## Al4Ni3Rh [P4/mmm], substitutional Mn impurity at the Ni site (Mn_{Ni}) (site 1 of 2), 1 of 12 replaced
r2SCAN+rVV10 results
density of states N(E) averaged over approximately E_F ± 0.4 eV: 0.461 states/eV per atom

## Ca3Zn [Pnma]
DFT-HSE06 results
density of states N(E) averaged over approximately E_F ± 0.4 eV: 0.804 states/eV per atom

## CaCuBi2 [P4/nmm]
DFT-PBEsol results
remark: doubtful
density of states N(E) averaged over approximately E_F ± 0.4 eV: 0.448 states/eV per atom

## Al5PdY [P4/mmm], neutral Al vacancy (V_{Al}) (12-fold site), 28-atom simulation cell
DFT-r2SCAN results
density of states N(E) averaged over approximately E_F ± 0.4 eV: 0.262 states/eV per atom

## Ti3Nb13 [Amm2]
DFT-r2SCAN results
density of states N(E) averaged over approximately E_F ± 0.4 eV: 1.453 states/eV per atom

## Hf2Si [I4/mcm], substitutional Sc impurity at the Hf site (Sc_{Hf}), 1 of 16 replaced
DFT-r2SCAN results
density of states N(E) averaged over approximately E_F ± 0.4 eV: 0.467 states/eV per atom

## IrMo2Rh [Pmm2], neutral Rh antisite on the Mo site (Rh_{Mo}) (site 1 of 2), 32-atom simulation cell
DFT-r2SCAN results
density of states N(E) averaged over approximately E_F ± 0.4 eV: 0.689 states/eV per atom

## Mg2Pt3Si [R-3m]
rev-vdW-DF2 results
density of states N(E) averaged over approximately E_F ± 0.4 eV: 0.260 states/eV per atom

## GaRhZn2 [P63/mmc]
DFT-HSE06 results
density of states N(E) averaged over approximately E_F ± 0.4 eV: 0.386 states/eV per atom

## CuNb2Zn3 [P63/mmc]
DFT-HSE06 results
density of states N(E) averaged over approximately E_F ± 0.4 eV: 0.641 states/eV per atom

## Ba3Ge16Ir4 [Fmmm], neutral Ge vacancy (V_{Ge}) (site 1 of 4), 46-atom simulation cell
DFT-PBEsol results
density of states N(E) averaged over approximately E_F ± 0.4 eV: 0.403 states/eV per atom

## ordered MnAl0.75Ga0.25Ge [I4mm]
DFT-r2SCAN results
density of states N(E) averaged over approximately E_F ± 0.4 eV: 0.360 states/eV per atom
spin polarization near the Fermi level: 31.72 %
isotropic shear modulus μ (Hill approximation): 71.52 GPa
Young's modulus (Voigt–Reuss–Hill average): 174.8 GPa
largest atomic spin magnetic moment: 2.630 μB
alloy formation enthalpy from the P4/nmm parent compounds MnGaGe and MnAlGe: 4.469 meV/atom